Q: What does PBEsol give for Ti3VC2P2 (No. 156)?
A: The formation enthalpy is -1.04 eV atom⁻¹.

Q: What does PET-OMat-S (machine-learned potential) give for CaNi2Cu4 (I4/mmm)?
A: The formation enthalpy is -0.06 eV atom⁻¹.

Task: estimate the r2SCAN+rVV10 result for TiPtNiZn (No. 119).
Answer: formation enthalpy -0.68 eV atom⁻¹

Task: estimate the AM05 result for Cu2AgTaSSe3 (No. 8) (remark: doubtful: it includes the strain energy of another functional's geometry).
Answer: formation enthalpy -0.48 eV atom⁻¹